Simulation summary

* surface reaction CH2NH_ads → CH2N_ads + H_ads on single-crystal Ni(111): RPBE//rev-vdW-DF2 (remark: not checked against measurements) reaction energy with each species adsorbed separately -0.48 eV
* amorphous SiO2 with 4.1×10¹⁴ OH/cm², reaction [C4H7O2]* + HfCp(NMe2)3 → NMe2* + [C4H7O2]Hf(C5H5)(NMe2)2 (HfCp(NMe2)3 = (cyclopentadienyl)tris(dimethylamido)hafnium) at a full inhibitor layer of butanoic acid (bound by nPrCOOH + OH* → C4H7O2* + H2O; 3.4 per nm²), A = 1.45 nm² per cell: rev-vdW-DF2//r²SCAN+rVV10 (remark: not checked against measurements; one patch of a glass that a learned potential made; the slab has a lower form) energy change of reaction from isolated reactants to adsorbed products -1.09 eV, overall reaction energy, separated reactants to separated products -0.43 eV
* dissociation of adsorbed cyclo[C(CCH)CCHCHCH] into cyclo[C(CC)CCHCHCH]* and H* on Al/Co-terminated CoAl(110): RPBE//rev-vdW-DF2 (remark: not checked against measurements) reaction energy with each species adsorbed separately 0.23 eV
* surface reaction HCOO_ads → HCO_ads + O_ads on single-crystal Ru(0001): r²SCAN+rVV10//rev-vdW-DF2 (remark: not checked against measurements) reaction energy with each species adsorbed separately -0.22 eV
* Si(100)-(2×1):H with one H on each dimer atom, etch step (*Ge)2(*GeH)SiH + F2(g) → (*Ge)2SiHF + *GeHF (F2 breaking the Si-Ge dimer bond; Ge in place of three of the site's Si neighbours), surface area of 1.18 nm² per cell: HSE06-D3(BJ)//r²SCAN+rVV10 (remark: not checked against measurements) ΔE_rxn (separated reactants → product) -6.88 eV, energy change of reaction from isolated reactants to product, best site found -7.01 eV
* the reaction CH2NH2* → CHNH2* + H* on W(110): r²SCAN+rVV10//rev-vdW-DF2 (remark: not checked against measurements) reaction energy with each species adsorbed separately -0.55 eV
* CCHCHCCHCHC + O → CCHCHCCHCC + OH reaction with all species adsorbed on Rh(211): r²SCAN+rVV10//rev-vdW-DF2 (remark: not checked against measurements; the slab's lower magnetic state isn't used) reaction energy with each species adsorbed separately 0.39 eV
* SiH4 + I → SiH3 + HI reaction with all species adsorbed on Cu(111): r²SCAN+rVV10//rev-vdW-DF2 (remark: not checked against measurements) reaction energy with each species adsorbed separately 1.41 eV
* CH3C(CH2)NC* dissociation to CH3C(CH)NC* + H* on the NiSi(111) surface exposing both Ni and Si: optB88-vdW//rev-vdW-DF2 (remark: not checked against measurements; the surface itself rearranges) reaction energy with each species adsorbed separately 0.10 eV
* Mo(C2H5)Cl3 + H → MoCl3 + C2H6 reaction with all species adsorbed on Mo(110): rev-vdW-DF2 (remark: this method puts whole depositions too far uphill; a bond is so stretched that an adsorbate may be little more than its pieces) reaction energy with each species adsorbed separately 0.99 eV
* dissociation of adsorbed AlH(CH3)2I into adsorbed AlH(CH3)I and CH3 on the Al-terminated Al3Ti(110) surface: RPBE//rev-vdW-DF2 (remark: this method puts whole depositions too far uphill; a bond is so stretched that an adsorbate may be little more than its pieces) reaction energy with each species adsorbed separately -0.25 eV
* splitting of adsorbed CH3CH into adsorbed CH2CH and one hydrogen adatom on the silicon-terminated (210) face of TiSi (axis lengths b < c < a): RPBE//rev-vdW-DF2 (remark: not checked against measurements) reaction energy with each species adsorbed separately 0.50 eV
* the reaction NiCl2* + Si* → NiCl* + SiCl* on Si-terminated NiSi2(111): r²SCAN+rVV10//rev-vdW-DF2 (remark: this method puts whole depositions too far uphill) reaction energy with each species adsorbed separately -0.54 eV
* reaction Al(Cp)* → Al* + (Cp)* on Al-terminated θ-CuAl2(001): RPBE//rev-vdW-DF2 (remark: this method puts whole depositions too far uphill) reaction energy with each species adsorbed separately -0.07 eV
* dissociation of adsorbed CHCHCHCC into adsorbed CHCHCH and C2 on the Al-terminated RuAl(100) surface: optB88-vdW//rev-vdW-DF2 (remark: not checked against measurements) reaction energy with each species adsorbed separately 0.24 eV
* bond cleavage in Ta(CH3O)3(NH3)* yielding Ta(CH3O)3(NH2)* + H* on ε-TaN(10-11) terminated by N atoms: rev-vdW-DF2 (remark: this method puts whole depositions too far uphill) reaction energy with each species adsorbed separately -1.69 eV
* Sc2O3 in non-crystalline form, reaction Sc-O + H2O → Sc-OH + H-O of one molecule with one Sc-O bond, average of 3 typical bonds: r²SCAN on r²SCAN+rVV10 geometries (remark: the same calculation in r2SCAN+rVV10 missed its lab check on reaction energies; a learned potential made the glass; the search is unsure in glasses with a metal; many such bonds gave no path; at some sites the attacked bond doesn't fully break) reaction energy ΔE referenced to the isolated molecule and the bare glass, negative if favorable 1.34 eV
* amorphous Si3N4 with 4.3 NH2 and 4.3 NH per 100 Å² of surface, reaction Mo(CO)6 → Mo(CO)5* + CO at a full inhibitor layer of CF3COOH (bound by CF3COOH + NH2* → C2O2F3* + NH3; 3.4 per nm²), A = 1.16 nm² per cell: ωB97M-V//r²SCAN+rVV10 (remark: not checked against measurements; its edge-sharing tetrahedra may be unusually reactive; one patch of a glass that a learned potential made; the slab has a lower form) energy change of reaction from isolated reactants to adsorbed products 0.80 eV, overall reaction energy, separated reactants to separated products 0.92 eV
* decomposition of CH2* into CH* and H* over Si/Ti-terminated TiSi2(131) in the C54 phase (lattice constants ordered a < b < c): rev-vdW-DF2 (remark: not checked against measurements) reaction energy with each species adsorbed separately 0.16 eV
* *Al(CH3)3 + *IrF6 → *Al(CH3)3F + *IrF5 on the mixed Al/Ir-terminated IrAl(110) surface: optB88-vdW//rev-vdW-DF2 (remark: this method puts whole depositions too far uphill; a bond is so stretched that an adsorbate may be little more than its pieces; the surface itself rearranges) reaction energy with each species adsorbed separately -2.69 eV
* TiN(111) terminated by a full O overlayer where the next N plane would sit, with one H per three O, reaction O-H* + Ru(EtCp)(NC4H4) → O-Ru(NC4H4)* + EtCpH (Ru(EtCp)(NC4H4) = (ethylcyclopentadienyl)(pyrrolyl)ruthenium), A = 0.93 nm² per cell: RPBE//r²SCAN+rVV10 (remark: not checked against measurements) energy change of reaction from isolated reactants to adsorbed products 2.56 eV, overall reaction energy, separated reactants to separated products 1.65 eV, desorption energy of the gaseous by-product -0.91 eV
* hydrogenated a-SiC containing 42 atom % H (Si40C44H60 supercell), reaction Si-C + NH3 → Si-NH2 + H-C of one molecule with one Si-C bond, at a representative 1.88 Å Si–C bond, with the attacked Si coordinated by 4 C, and the leaving C by 2 H and 2 Si at 107°, 108° and 111° to that bond: r²SCAN on r²SCAN+rVV10 geometries (remark: the same calculation in r2SCAN+rVV10 missed its lab check on reaction energies; the glass is a bond-switching model) reaction energy ΔE referenced to the isolated molecule and the bare glass, negative if favorable 1.49 eV
* amorphous HfAl2O5, reaction Al-O + HF → Al-F + H-O of one molecule with one Al-O bond, at one 1.88 Å bond picked for a low product, with the attacked Al bonded to 6 O, and the leaving O to 3 Al at angles of 89° and 120° to the bond: PBE0-D3(BJ) on r²SCAN+rVV10 geometries (remark: the same calculation in r2SCAN+rVV10 missed its lab check on reaction energies; a learned potential made the glass; other bonds change too; the search is unsure in glasses with a metal; the molecule falls apart with no barrier; includes a lasting rearrangement of the glass) reaction energy ΔE referenced to the isolated molecule and the bare glass, negative if favorable -1.50 eV
* reaction Al(N(CH3)2)2(dmap)* → Al(N(CH3)2)(dmap)* + N(CH3)2* on Al/Ni-terminated NiAl(110), dmap: 1-dimethylamino-2-propoxide: RPBE//rev-vdW-DF2 (remark: this method puts whole depositions too far uphill) reaction energy with each species adsorbed separately -0.04 eV
* Hf2Si2O5N2 in non-crystalline form, reaction Hf-N + HF → Hf-F + H-N of one molecule with one Hf-N bond, single site chosen for a low-energy transition state: bond length 2.21 Å, Hf under attack with 3 O and 4 N neighbors, departing N with 2 Si and 2 Hf neighbors and angles to the bond of 94°, 94° and 142°: r²SCAN+rVV10 (remark: this method missed its lab check on reaction energies; a learned potential made the glass; other bonds change too; the search is unsure in glasses with a metal; the molecule splits at another bond first; the attacked bond doesn't fully break) reaction energy ΔE referenced to the isolated molecule and the bare glass, negative if favorable -1.43 eV